First-principles data

## ZnLi3Ru2Zr6 (I4mm, tetragonal)
LDA (VWN) results
remark: doubtful: it includes the strain energy of another functional's geometry
energy of mixing ΔE_mix (reference states: Zr3RuZn2 and Zr3RuLi2, both in space group P4/mmm): -18.22 meV per atom